Computed values

At the r2SCAN+rVV10 level, an isolated slab with 6 metal-atom layers built from bulk P21/c ZrO₂ in the (1̄11) orientation (with 2 H2O taken up on each face, doped with 1 Ti for Zr per 44 Å² cell, dopants in the second cation layer) (remark: not checked against measurements) shows an effective coordination number averaged over Ti sites of 5.9, a mean titanium bond length ⟨d⟩ of 2.012 angstrom, an avg. Ti partial charge (Bader) of 2.35 e and a mean per-bond change in bond vector at large distances from the dopants of 0.01 angstrom.
According to r2SCAN+rVV10, an unsupported ultrathin film of rutile-phase SnO₂ (P42/mnm) consisting of 6 cation planes parallel to (110) (2×1 cell, bare, doped with 1 Ti for Sn per 43 Å² cell, dopants in the middle layers) (remark: not checked against measurements) has an effective coordination number averaged over Ti sites of 6.0, a mean titanium bond length ⟨d⟩ of 1.989 angstrom, an avg. Ti partial charge (Bader) of 2.40 e and a mean per-bond change in bond vector at large distances from the dopants of 0.00 angstrom.